Simulation summary

ωB97X-D3(BJ) run on gaseous MnCp(CO)(CNMe)⁺, sextet, cation of: carbonyl(cyclopentadienyl)(methyl isocyanide)manganese (remark: a ground state's spin is unsure) finished: Hirshfeld spin population on the carbonyl ligand = 0.07, Hirshfeld spin population on the methyl isocyanide ligand = 0.10
ωB97X-D3(BJ) run on gaseous MnCp(CO)(N2), name: carbonyl(cyclopentadienyl)(dinitrogen)manganese (remark: a ground state's spin is unsure) finished: Hirshfeld spin population on the carbonyl ligand = -0.04, Hirshfeld spin population on the dinitrogen ligand = 0.06